Computed values

PBEsol run on TiFePt2Ni4 [Pmmm], on the lattice of MnFePt2Ni4 finished: magnetization M = 0.6 μB per atom